r2SCAN+U gives F6MgMnSn in P312 a F 2p orbital occupancy per atom of 5.7 and an occupied F 2p band center relative to the valence band maximum of -4.67 eV. r2SCAN+U gives Mn2NbO7P in Cm an average QTAIM atomic volume of Mn of 10.8 Å3, an average QTAIM atomic volume of Nb of 10.4 Å3, an average QTAIM atomic volume of P of 2.8 Å3 and an average QTAIM atomic volume of O of 15.1 Å3. DFT-r2SCAN predicts that AgHf4S8 in F-43m has an electronic DOS at the Fermi energy of 0.29 per eV per atom. r2SCAN + SOC gives Na2Rb2Te4Zr in C222 a valence-band spin splitting Δ_v of 7 meV, a valence-band spin-splitting coefficient α of 0.15 eV Å, a conduction band spin-splitting energy of 0.00 meV and a CB spin-splitting coefficient α of 0.10 eV Å. r2SCAN+rVV10 gives Ba3Br2Si in Immm an average Bader charge of Ba of 1.30 e, an average Bader charge of Si of -2.13 e and an average Bader charge of Br of -0.88 e. DFT-r2SCAN gives BiCZr2 in P63/mmc a 400–700 nm absorption cross section per volume of a sphere in water in the small-particle limit of 18 μm²/μm³ and a 700–1350 nm absorption cross section per volume of a sphere in water in the small-particle limit of 5.6 μm²/μm³. DFT-r2SCAN predicts that Al3Ca2Si in R-3m has an Al 3p orbital occupancy per atom of 2.5, an occupied Al 3p band centre relative to E_F of -3.20 eV, a Si 3p orbital occupancy per atom of 3.3 and an occupied Si 3p band centre relative to E_F of -2.94 eV. DFT-HSE06 gives LiMnP2S6 in C2/c a calculated lowest direct bandgap of 1.16 eV. DFT-r2SCAN gives CrFe4Pt in F-43m an average Bader charge of Cr of 0.83 e, an average Bader charge of Fe of 0.08 e and an average Bader charge of Pt of -1.17 e. DFT-r2SCAN gives GaSe8Ta2V2 in Imm2 a magnitude of C_Q(Ta) of 433 MHz, a frequency of the uppermost Ta NQR line of 87.1 MHz, a principal EFG component V_zz at the V site of 2.24 ×10²¹ V/m², a (V_xx − V_yy)/V_zz at the V site of 0.22, a magnitude of C_Q(V) of 2.82 MHz and a frequency of the uppermost V NQR line of 0.601 MHz. DFT-r2SCAN gives EuF6Ge in Fm-3m a m_e* of 0.55 mₑ. DFT-r2SCAN predicts that Ba2Ga3Pt in Pmm2 has a Ga 4p orbital occupancy per atom of 2.5 and an occupied Ga 4p band centre relative to E_F of -2.15 eV. DFT-r2SCAN predicts that NbRu4Zr5 in P4/mmm has a V/N of 18 Å³ per atom. r2SCAN+U shifted to the HSE06 gap predicts that LiMgCrF6 in P-31c has an index of refraction at 589 nm for light polarized perpendicular to the c-axis of 1.50 and a refractive index along the c axis at 589 nm of 1.48. r2SCAN+rVV10 gives EuPRbSe4 in P21/m a ΔE_hull of 4 meV/atom, a crystal binding energy relative to isolated atoms of 3.68 eV atom⁻¹ and a mass per unit volume of 4.70 g/cm^3. DFT-r2SCAN gives Ca2NiPtZn in Imm2 a hyperbolic spectral bandwidth Δ(ħω) of 0.00 eV and an average interband contribution to Im(ε) in the 800–2500 nm range of 23.